compound & space group & theory & electrons per atom (filled shells, Bi 6s) & band centre from the valence band top (filled shells, Bi 6s) [eV] & electrons per atom (filled shells, Bi 6p) & electrons per atom (filled shells, In 5s) & band centre from the valence band top (filled shells, In 5s) [eV] & electrons per atom (filled shells, In 5p) \\
\hline
BiInSn₂Te₅ & Cmc2₁ & r2SCAN+rVV10 & 2.0 & -10.59 & 2.6 & 1.1 & -5.95 & 1.8 \\